ordered Mg₀.₂₅Hg₀.₇₅O (space group Pm) | GGA-PBEsol | atomic volume 16.0 Å3/atom
Zr₅CN₄ (space group C2/m), +3% biaxial strain in the (001) plane | LAK | calculated VBM–CBM gap 0.00 eV
NbVCN (space group P3m1) | PET-OMat-S (machine-learned potential) | compression modulus 290 GPa
iron nickel fluoride FeNi₂F₉ (space group P-3m1) | PBE+U | enthalpy of formation -2.14 eV/atom
MgGeTi₂O₆ (space group R3), +3% biaxial strain in the (11-20) plane | GGA-PBEsol (remark: doubtful) | harmonic mean of the directional hole effective masses 4.956 m₀
intermetallic TaCu (space group C2/m) | MACE-MPA-0 (machine-learned potential) (remark: without LO-TO splitting) | highest-frequency Γ mode without LO–TO splitting 236 cm⁻¹
lithium cadmium chloride Li₆CdCl₈ (space group Fm-3m) | DFT-LDA | calculated minimum vertical band gap 4.007 eV
Ti₃NbSi₂Pb₂ (space group Pmmm), at 16 GPa | GGA-PBEsol | calculated VBM–CBM gap 0.00 eV